Calculated properties

At the DFT-r2SCAN level, TmWO₄Cl (P1̄) shows an average self-force constant of Tm of 203 N/m, an average self-force constant of W of 1055 N/m, an average self-force constant of O of 286 N/m and an average self-force constant of Cl of 71 N/m.
According to r2SCAN+rVV10, MgMoTeO₆ (P2₁2₁2) has an average self-force constant of Mg of 136 N/m, an average self-force constant of Mo of 907 N/m, an average self-force constant of Te of 424 N/m and an average self-force constant of O of 246 N/m.
According to r2SCAN+rVV10, half-Heusler CaAuBi has an average self-force constant of Ca of 76 N/m, an average self-force constant of Au of 69 N/m and an average self-force constant of Bi of 94 N/m.
According to r2SCAN+rVV10, Sn₂(BF₄)F₃ (Pnma) has an average self-force constant of Sn of 167 N/m, an average self-force constant of B of 581 N/m and an average self-force constant of F of 161 N/m.
According to DFT-r2SCAN, barium zirconium oxide (Ba₂Zr₃O₈) (C2/m) has an average self-force constant of Ba of 110 N/m, an average self-force constant of Zr of 352 N/m and an average self-force constant of O of 173 N/m.
According to r2SCAN+rVV10, Na₂CdTeS (P3m1) has an average self-force constant of Na of 38 N/m, an average self-force constant of Cd of 78 N/m, an average self-force constant of Te of 78 N/m and an average self-force constant of S of 86 N/m.
According to DFT-r2SCAN, strontium aluminum titanium oxide (Sr₃Al₂TiO₉) (P3̄m1) has an average self-force constant of Sr of 98 N/m, an average self-force constant of Al of 228 N/m, an average self-force constant of Ti of 163 N/m and an average self-force constant of O of 167 N/m.
At the DFT-r2SCAN level, ScIn(BO₃)₂ (R3̄) shows an average self-force constant of Sc of 240 N/m, an average self-force constant of In of 255 N/m, an average self-force constant of B of 615 N/m and an average self-force constant of O of 331 N/m.
According to DFT-r2SCAN, EuMnSbF (P4/nmm) has an average self-force constant of Eu of 79 N/m, an average self-force constant of Mn of 92 N/m, an average self-force constant of Sb of 115 N/m and an average self-force constant of F of 59 N/m.
According to r2SCAN+rVV10, mercury tin selenide (HgSnSe) (P3m1) has an average self-force constant of Hg of 33 N/m, an average self-force constant of Sn of 59 N/m and an average self-force constant of Se of 48 N/m.
According to DFT-r2SCAN, praseodymium yttrium sulfide (PrY₃S₆) (P2₁/m) has an average self-force constant of Pr of 116 N/m, an average self-force constant of Y of 135 N/m and an average self-force constant of S of 107 N/m.
At the r2SCAN+U level, monoclinic perovskite LaVO₃ shows an average self-force constant of La of 168 N/m, an average self-force constant of V of 323 N/m and an average self-force constant of O of 163 N/m.
According to r2SCAN+rVV10, LiTlHPO3 (C2) has an average self-force constant of Li of 86 N/m, an average self-force constant of Tl of 41 N/m, an average self-force constant of H of 144 N/m, an average self-force constant of P of 955 N/m and an average self-force constant of O of 319 N/m.
According to DFT-r2SCAN, Sr₃Ga₃Ge₂TaO₁₄ (P321) has an average self-force constant of Sr of 106 N/m, an average self-force constant of Ga of 358 N/m, an average self-force constant of Ge of 607 N/m, an average self-force constant of Ta of 491 N/m and an average self-force constant of O of 245 N/m.
According to DFT-r2SCAN, barium gold oxide (Ba₅Au₂O₈) (I4/mmm) has an average self-force constant of Ba of 100 N/m, an average self-force constant of Au of 400 N/m and an average self-force constant of O of 132 N/m.
At the DFT-r2SCAN level, ytterbium nickel silicide (YbNiSi₂) (Cmcm) shows an average self-force constant of Yb of 109 N/m, an average self-force constant of Ni of 178 N/m and an average self-force constant of Si of 152 N/m.
At the r2SCAN+rVV10 level, ScP₂S₆ (R3) shows an average self-force constant of Sc of 129 N/m, an average self-force constant of P of 299 N/m and an average self-force constant of S of 142 N/m.
At the DFT-r2SCAN level, NdB4 (P4/mbm) shows an average self-force constant of Nd of 176 N/m and an average self-force constant of B of 292 N/m.
According to DFT-r2SCAN, ZnAlON (Pca2₁) has an average self-force constant of Zn of 175 N/m, an average self-force constant of Al of 388 N/m, an average self-force constant of O of 281 N/m and an average self-force constant of N of 300 N/m.
At the r2SCAN+rVV10 level, Sn₂P₂S₆ (Pc) shows an average self-force constant of Sn of 55 N/m, an average self-force constant of P of 370 N/m and an average self-force constant of S of 140 N/m.
According to r2SCAN+U, yttrium chromium tungsten oxide (YCrW₂O₈) (P2/c) has an average self-force constant of Y of 244 N/m, an average self-force constant of Cr of 262 N/m, an average self-force constant of W of 561 N/m and an average self-force constant of O of 224 N/m.
According to DFT-r2SCAN, gallium aluminum phosphide (GaAlP₂) (R3m) has an average self-force constant of Ga of 167 N/m, an average self-force constant of Al of 185 N/m and an average self-force constant of P of 202 N/m.
According to DFT-r2SCAN, alpha-NbPd₃ has an average self-force constant of Nb of 133 N/m and an average self-force constant of Pd of 149 N/m.
At the DFT-r2SCAN level, erbium beryllium chromium sulfide (Er₃BeCrS₇) (P6₃) shows an average self-force constant of Er of 125 N/m, an average self-force constant of Be of 132 N/m, an average self-force constant of Cr of 188 N/m and an average self-force constant of S of 132 N/m.
At the DFT-r2SCAN level, SrGaTaO5 (C2/c) shows an average self-force constant of Sr of 118 N/m, an average self-force constant of Ga of 365 N/m, an average self-force constant of Ta of 498 N/m and an average self-force constant of O of 230 N/m.
At the DFT-r2SCAN level, zinc tin phosphide (ZnSnP₂) (P4̄m2) shows an average self-force constant of Zn of 110 N/m, an average self-force constant of Sn of 187 N/m and an average self-force constant of P of 173 N/m.
At the DFT-r2SCAN level, the Dy-Co-In compound DyCoIn₅ (P4/mmm) shows an average self-force constant of Dy of 112 N/m, an average self-force constant of Co of 105 N/m and an average self-force constant of In of 91 N/m.
According to r2SCAN+rVV10, AuSb₂Xe₂F₁₂ (P1̄) has an average self-force constant of Au of 153 N/m, an average self-force constant of Sb of 795 N/m, an average self-force constant of Xe of 52 N/m and an average self-force constant of F of 158 N/m.
According to DFT-r2SCAN, the Y-Fe compound YFe₃ (P6₃/mmc) has an average self-force constant of Y of 121 N/m and an average self-force constant of Fe of 113 N/m.
According to r2SCAN+rVV10, copper manganese indium selenide (CuMn₂InSe₄) (I4̄2m) has an average self-force constant of Cu of 62 N/m, an average self-force constant of Mn of 106 N/m, an average self-force constant of In of 137 N/m and an average self-force constant of Se of 128 N/m.
At the DFT-r2SCAN level, alpha-Sm₂S₃ shows an average self-force constant of Sm of 127 N/m and an average self-force constant of S of 107 N/m.
At the r2SCAN+rVV10 level, ZrOTe (P4/nmm) shows an average self-force constant of Zr of 219 N/m, an average self-force constant of O of 194 N/m and an average self-force constant of Te of 94 N/m.